Simulation summary

DFT-r2SCAN predicts that skinnerite (Cu3S3Sb) has a net moment of 0.00 μB/atom. DFT-r2SCAN gives tetragonal AlFe2V (P4/mmm) an energy of formation of -0.25 eV/atom. r²SCAN+U+rVV10 gives the (001) surface of CuCrO4 (P-1) an ionization energy of 8.06 eV. r²SCAN+rVV10 predicts that the (10-12) surface of Ba3Cu4P2 (P-3m1) has a surface energy of 0.79 J/m2.